Simulation summary

1. Al2Ge2TeSe (P2/m): HSE06 hybrid DFT calculated min. direct gap 1.597 eV
2. orthorhombic Ru4Co (Immm): DFT-LDA N(E) within ~0.2 eV of EF 1.133 states/eV per atom